Calculated properties

compound, symmetry, system, method, "avg. 1NN radial relaxation around the defect (+ outward, − inward) [Å]", maximum host-atom displacement Δr_max [Å]
W₃MoS₆Te₂, P6̄m2, "V_Te[0], 36 atoms/cell", rev-vdW-DF2, -0.158, 0.195